Computed values

1. CrAg (space group P4/mmm): r2SCAN meta-GGA formation energy per atom 0.2 eV/atom
2. Mo2MnRu3Zn2 (space group Pn-3m): r2SCAN meta-GGA formation energy per atom -0.1 eV/atom
3. Cu3O2(O2) (space group P-1): HSE06 hybrid DFT computed bandgap 2.7 eV
4. Mn2VO5 (space group C2/c): r2SCAN+U max. AM spin splitting 0.27 eV, average altermagnetic spin splitting 0.080 eV, E(lowest non-altermagnetic order) − E(lowest altermagnetic order) 3.4 meV per magnetic atom